r2SCAN+rVV10 predicts that the band of the Si-H stretch of SiH2 bonded to two Si (the lower in wavenumber of 2 such; one mode per cell) at the reacting site before the step H* + H* → H2(g) (with both atoms from the first of two neighbouring top atoms that aren't dimerised (SiH-H and GeH-H); each site atom also has an outer H) on (2×1) phase of H-covered Si(001) (A_cell = 2.4 nm²) has a d_avg of the bonds involved in the stretching mode of 1.493 Å and a Cartesian spring constant between the bonded atoms along the internuclear axis of 15.9 eV/Å².
HSE06-D3(BJ)//r2SCAN+rVV10 predicts that the reaction Si3H8(g) + H* → SiH3* + Si2H6(g) (exchange with a surface group; the molecule's Si atom gives one of its own H atoms to the leaving group, and takes the surface's) at a surface Ge atom next to Ge on (2×1) phase of H-covered Si(001) (lateral cell area of 2.36 nm²) (remark: not checked against measurements) has a binding energy before reaction (negative if bound) of -0.66 eV, a reaction energy ΔE, separated reactants → separated products of -0.43 eV, an energy of the adsorbed products relative to the separated reactants, before desorption of -0.80 eV and a desorption energy of the gaseous product of 0.37 eV.
HSE gives tetragonal CaAg2Ge2 (#139) (r2SCAN-optimized geometry) a mean Fermi velocity vF of 10.4 ×10⁵ m/s.
RPBE on rescaled r2SCAN geometries gives the Ti-S pair (Ti on Cu's site and S on Cu's site) in Cu (Fm-3m) (108-site supercell) (remark: the same calculation in r2SCAN missed its lab check on indium's pairs in Cu and Ag) an E_bind for the most energetically favourable geometry found (positive if bound) of 0.366 eV.
r²SCAN gives an In atom (bonded to 5 O; 3.74 Å from the defect) at an O vacancy holding one H (charge -1; as H on metal; the missing O was bonded to 4 In; nearest metals In at 1.9 Å, In at 2.0 Å, In at 2.3 Å, In at 2.3 Å and Ga at 3.5 Å) in In-Ga-Zn oxide (amorphous, 3:1:2 metal atomic ratio) (remark: such values missed their lab check, which had only other elements; a learned potential made the glass; metals trap two of the electrons, and in HSE06 such forms are almost never as stable as charge +1) a ¹¹⁵In quadrupolar coupling constant C_Q of 111 MHz and an asymmetry ηQ of the quadrupole coupling tensor of 0.82.
r2SCAN+rVV10 predicts that MoCl5 adsorbed on a full inhibitor layer of methanesulfonic acid (bound by MeSO3H + OH* → CH3SO3* + H2O; 3.6 per nm²), less one molecule per cell, on amorphous Al2O3 surface with an OH density of 7.2 nm⁻² (slab cell with a surface area of 1.11 nm²) (remark: one patch of a glass that a learned potential made; the adsorbed precursor has a lower state, perhaps behind a barrier; the slab has a lower form) has a closest Cl···H contact, Cl of the molecule to H of the surface of 2.33 Å, a nearest-neighbor distance from the molecule's Mo to inhibitor O of 2.20 Å, a height of the precursor's Mo relative to the undisturbed layer's topmost non-H atom of -0.4 Å and a q_Bader of the adsorbed molecule of -0.09 e.
scalar-relativistic PBE0 gives a pair of neutral Kr and Ta atoms in vacuum (head-on approach along the lowest potential curve found, at the stated c.m. energy) (remark: not checked against measurements) a r_min at 300 eV of 0.928 Å, a r_min at 1000 eV of 0.683 Å and a r_min at 3000 eV of 0.505 Å.
r2SCAN+rVV10 predicts that an antiparallel-stacked HfSe2 bilayer in the AbC AcB configuration (bottom-up stacking notation, uppercase anions, clamped-ion calculation in an external out-of-plane field D/ε0 (up is positive)) (remark: not checked against measurements) has an electronic polarizability per area α⊥/ε_0 (from the slope of the potential step versus applied field) of 10.25 Å.
transition-state theory on optB88-vdW//r2SCAN+rVV10 gives HfI4 adsorbed on a full inhibitor layer of 3-hexyne (bound by hexyne → C6H9* + ½ H2; 3.4 per nm²), less one molecule per cell, on clean tungsten (110) surface (slab cell with a surface area of 1.48 nm²) (remark: not checked against measurements; with estimated vibrations) a kB T² d ln k_des/dT for molecular desorption at 250 °C of 0.89 eV, a log10 of the molecular desorption rate constant in s⁻¹ at 150 °C of 8.2, a log10 of the molecular desorption rate constant in s⁻¹ at 250 °C of 10.2 and a log10 of the molecular desorption rate constant in s⁻¹ at 350 °C of 11.6.
transition-state theory on r2SCAN+rVV10 gives the reaction [C4H7O]* + MoO2Cl2 → Cl* + [C4H7O]MoO2Cl* at a full inhibitor layer of butanal (bound by butanal → C4H7O* + ½ H2; 5.6 per nm²) on TiN(100) (clean surface) (supercell area 1.78 nm², p_gas = 10 Pa) (remark: not checked against measurements; from a constrained structure, not a true saddle; the product can fall back, so it assumes a further step that takes 1 s; the top may be a constrained point on the way into the layer; with estimated vibrations) a lg(r_net / s⁻¹) per site, competing pathways excluded, T = 250 °C of -6.1, a lg(r_net / s⁻¹) per site, competing pathways excluded, T = 400 °C of -4.9 and a lg(r_net / s⁻¹) per site, competing pathways excluded, T = 550 °C of -4.9.
PBE0-D3(BJ)//ωB97X-D3(BJ) gives the gas-phase dissociative ionization e⁻ + TiCp2Cl2 → TiCpCl2 + Cp⁺ + 2 e⁻ (remark: not checked against measurements) a minimum energy thermochemically required for the reaction at 0 K of 10.48 eV.
GGA-PBEsol gives P42/nmc tetragonal ZrO2, Sr on 3.12% of cation sites, compensating O vacancies on 1.56% of O sites (polar-phase (001) in-plane lattice, ε∥ = -3%, this phase in its lowest-energy epitaxial orientation, single quasirandom Zr31SrO63 supercell) (remark: not checked against measurements) a one third of the trace of the optical dielectric tensor of 5.51.